formula; symmetry; case; functional; remark; ⁶⁹Ga isotropic hyperfine coupling [MHz]; axial hyperfine coupling constant b of ⁶⁹Ga (with A∥ = a + 2b) [MHz]
wurtzite gallium(III) nitride; P6_3mc, hexagonal; Mg dopant on a Ga site neighboring a Ca dopant on a Ga site, charge 0, spin 1, about C1 symmetry, nucleus: Ga with 4 N at 1.93 to 1.95 Å, 5.38 Å from the atom with the most spin; r²SCAN on HSE06 geometries; "the isotropic part lacks core polarization; in a test radical the isotropic part was over 25% off the all-electron value"; -43.3; 1.23
cubic gallium(III) phosphide; -; interstitial H atom neighboring an O dopant on a P site, charge +1, spin 1/2, about Cs symmetry, nucleus: Ga with 1 H at 2.19 Å and 3 P at 2.33 to 2.34 Å, with the most spin; HSE06; "this charge is never the stable one; the isotropic part lacks core polarization"; 773; 101
β-Ga2O3; C2/m; Sn on Ga's site next to Zn on Ga's site, charge +1, spin 1/2, on the Ga site with 4 O at a mean 1.84 Å and the Ga site with 6 O at a mean 2.00 Å, about Cs symmetry, nucleus: Ga with 6 O at 1.92 to 2.08 Å, 2.05 Å from the atom with the most spin, mean of 2 alike; PBEsol on HSE06 geometries; the isotropic part lacks core polarization; -49.3; -0.61